Q: What does transition-state theory on rev-vdW-DF2//r²SCAN+rVV10 give for the reaction O-H* + MoO2Cl2 → O-MoO2Cl* + HCl at a full inhibitor layer of butanal (bound by butanal + H* → C4H9O*; 3.0 per nm²) on hydroxylated monoclinic ZrO2(-111) facet bearing 4.5 bridging OH groups per square nanometer (1.33 nm² cell, gas at 10 Pa) (remark: not checked against measurements; a lower path may exist; from a constrained structure, not a true saddle; other bonds change too; the top may be a constrained point on the way into the layer; with estimated vibrations)?
A: The log10 of the net rate per site in s⁻¹, ignoring competing reactions (250 °C) is 0.3, the log10 of the net rate per site in s⁻¹, ignoring competing reactions (400 °C) is -0.1 and the log10 of the net rate per site in s⁻¹, ignoring competing reactions (550 °C) is -0.3.

Task: estimate the ωB97M-V//ωB97X-D3(BJ) result for the gas-phase dissociation SiH3(vinyl)⁺ → SiH2(vinyl) + H⁺ (remark: not checked against measurements).
Answer: dissociation energy at 0 K 7.60 eV

Q: What does PBE0-D3(BJ)/SMD//B3LYP-D4 with no outer waters give for the aqueous conversion of [Ce(HPO4)(H2O)8]⁺ (tricapped trigonal prismatic, doublet, ligand bound by 1 phosphoryl O, protonated at phosphoryl O) to [Ce(HPO4)(H2O)6]⁺ (capped trigonal prismatic, doublet, ligand bound by 1 phosphoryl O, protonated at phosphoryl O) (balanced by liquid water; ligand, in any protonation state: phosphate) (remark: not checked against measurements)?
A: The standard Gibbs energy change at 25 °C is 1.3 kJ/mol.

Q: What does rev-vdW-DF2 give for a WSe2/MoSe2/WSe2 sandwich structure in the AbA/BcB/CbC configuration (bottom/middle/top) (sites lettered from the bottom, anions in capitals, strained to a common lattice) (remark: not checked against measurements)?
A: The valence band maximum relative to the vacuum above is -5.209 eV and the conduction band minimum relative to the vacuum above is -4.123 eV.

Task: estimate the optB88-vdW//rev-vdW-DF2 result for surface-bound SiCl on the (110) facet of tungsten (1.14 nm² cell) (remark: at best metastable in rev-vdW-DF2; a forced packing, past saturation; lies above a mixture of thinner and denser layers in rev-vdW-DF2).
Answer: mean formation energy per adsorbate (11.4 per nm², against SiH4(g), HCl(g) and H2(g)) -1.65 eV and mean formation energy per adsorbate (13.2 per nm², against SiH4(g), HCl(g) and H2(g)) -0.94 eV

Task: estimate the rev-vdW-DF2 on r²SCAN+rVV10 geometries result for one H2O molecule in TiO2 (amorphous) (at one cell's lowest site, centred 2.32 Å from the nearest atom of the undisturbed glass, closest contact H to O 1.95 Å) (remark: not checked against measurements; a learned potential made the glass; for the intact gas, which may also react with the glass).
Answer: solution energy (from the free gas, negative if bound) -0.81 eV

Q: What does RPBE//rev-vdW-DF2 give for the elementary step Al(N(CH3)2)I2* → Al(N(CH3)2)I* + I* over γ-TiAl(110) with Al termination (remark: this method puts whole depositions too far uphill)?
A: The reaction energy (each species adsorbed separately) is -0.15 eV.

Task: estimate the r²SCAN+rVV10 result for one NO molecule in F-doped silicon oxide (SiOF) with 7 at.% F (amorphous Si36F8O68 model) (at one cell's lowest site, centred 2.82 Å from the nearest atom of the undisturbed glass, closest contact O to F 2.89 Å, at rest) (remark: the glass is a bond-switching model; the search can miss sites where the gas takes an electron or reacts).
Answer: harmonic wavenumber of the guest with the glass held still (highest mode) 2000 cm-1, harmonic wavenumber of the guest with the glass held still (2nd highest mode) 130 cm-1, harmonic wavenumber of the guest with the glass held still (3rd highest mode) 90 cm-1, harmonic wavenumber of the guest with the glass held still (4th highest mode) 80 cm-1 and harmonic wavenumber of the guest with the glass held still (5th highest mode) 50 cm-1

Q: What does r2SCAN give for a Ga dangling bond (backed by three As) with Si in place of the Ga near the interface of Al2O3 on In0.5Ga0.5As(110) (0.8 Å into the In0.5Ga0.5As from interface 2, the lower (110) face of In0.5Ga0.5As against Al2O3) (remark: one site in one model; one charge is only metastable; the same calculation in HSE06 missed its lab check)?
A: The transition level above valence band of In0.5Ga0.5As (+2/+1) is -0.10 eV and the transition level above valence band of In0.5Ga0.5As (+1/0) is 0.32 eV.

Task: estimate the transition-state theory on rev-vdW-DF2//r²SCAN+rVV10 (no better than guessing on published processes) result for the initial uptake of AlCl3 after the inhibitor aniline (100 Pa; a full layer wherever it stays) on clean (0001) surface of ruthenium in comparison with amorphous SiO2 bearing 4.1 OH per square nanometer (precursor at 10 Pa) (remark: this method missed its lab check on sticking probabilities; first steps on ideal surfaces, not a film's selectivity; one patch of a glass that a learned potential made; the reference surface relaxed to a lower form; the slab has a lower form; this approach missed its lab check on selectivity; uptake on Ru(0001) may be too high; uptake on SiO2 may be too high).
Answer: log10 of the uptake rate on Ru(0001) over that on SiO2 (150 °C) 0.0, log10 of the uptake rate on Ru(0001) over that on SiO2 (250 °C) 0.0 and log10 of the uptake rate on Ru(0001) over that on SiO2 (350 °C) 0.0

Task: estimate the r²SCAN + SOC + Boltzmann transport with a constant mean free path result for half-Heusler MgCuSn (r2SCAN structure) (remark: the same calculation in r2SCAN missed its lab check).
Answer: ordinary weak-field Hall coefficient at 295 K (negative if electron-like) 2.01 ×10⁻¹⁰ m³/C

Q: What does DD-PBE0 on HSE06 geometries give for a carbon–hydrogen defect pair (C_Si–H_i) in α-quartz silica (charge 0, spin 1/2, about C1 symmetry, nucleus: O with 1 C at 1.38 Å and 1 Si at 1.65 Å, 1.38 Å from the atom with the most spin) (remark: this charge is never the stable one)?
A: The isotropic ¹⁷O hyperfine coupling a is -12.1 MHz, the axial ¹⁷O hyperfine coupling b (A∥ = a + 2b) is -16.1 MHz, the quadrupole coupling eQVzz/h of ¹⁷O is -9.26 MHz and the net spin on the atom (in its Voronoi cell) is 0.080 electrons.

Task: estimate the ωB97M-V/SMD//B3LYP-D4 with 12 explicit outer waters result for the ligand substitution [Zn(H2O)6]²⁺ + C7H5O2⁻ ⇄ [Zn(C7H5O2)(H2O)5]⁺ + H2O in aqueous medium (ligand, in any protonation state: benzoate) (remark: this method missed its lab check; the method's mean absolute error on like measurements is 1.8 log units).
Answer: log10 of the binding constant at 25 °C 4.5 and standard Gibbs energy of reaction at 25 °C -25.8 kJ/mol

Task: estimate the r²SCAN+rVV10 result for the reaction N-H* + Si2Cl6 → N-Si(SiCl3)Cl2* + HCl on amorphous Si3N4 with 4.3 NH2 and 4.3 NH per 100 Å² of surface (1.16 nm² cell) (remark: one patch of a glass that a learned potential made; the slab has a lower form).
Answer: Bader charge of the reacting H atom at the transition state 0.49 e, Bader charge of the reacting Si atom at the transition state 2.38 e and Bader charge of the reacting Cl atom at the transition state -0.76 e

Q: What does PBE0-D3(BJ) give for gaseous GaMe2(iPr-amd) (iPr-amd: N,N'-diisopropylacetamidinato)?
A: The Ga-C distance (centre to ligand) is 1.963 Å, the shortest Ga-N distance (centre to ligand) is 2.019 Å, the longest Ga-N distance (centre to ligand) is 2.022 Å, the intrinsic atomic orbital charge on the central Ga is 0.88 e and the Bader charge on the central Ga is 1.48 e.

Task: estimate the ωB97M-V/C-PCM//B3LYP-D4 result for HF-assisted hydrolysis of the Si–O bond in the SiO2 cluster model Si(OH)3-OSi(OH)3 in aqueous solution (3 further explicit waters, etchant at 1 mol/L, associative path) (remark: this method missed its lab check; the change with temperature is unreliable).
Answer: log10 of the Eyring rate per bond in s⁻¹ (80 °C, 1 mol/L of etchant) -3.7